Computed values

[DFT-r2SCAN] m-hafnia, lanthanum incorporated on the hafnium sublattice paired with hydrogen in an interstitial position (La_Hf–H_i), net spin 1 μB at charge +1 and 0 μB at charge 0, in a metastable form at charge 0 (remark: one charge would lose its carrier to a band; such energies were too low in their lab check): vertical emission energy if radiative (electron capture at charge +1) = 3.43 eV